YTiH6 [Fm-3m, no. 225] by revTPSS => density of states within about 0.2 eV of the Fermi level 0.662 states/eV per atom, spin polarisation near the Fermi level 99.12 %, largest spin moment on one atom 0.697 μB
Au2Ag3 [P2/m] by r2SCAN (remark: doubtful: the k-mesh, or the interpolation on it, may be too coarse) => density of states within about 0.2 eV of the Fermi level 0.235 states/eV per atom
GdPtPO [P4/nmm, no. 129] by mBEEF => density of states within about 0.2 eV of the Fermi level 0.357 states/eV per atom, spin polarisation near the Fermi level -9.55 %, largest spin moment on one atom 6.816 μB
Sc4GaSeS2 [P2/m, no. 10] by LDA => density of states within about 0.2 eV of the Fermi level 0.434 states/eV per atom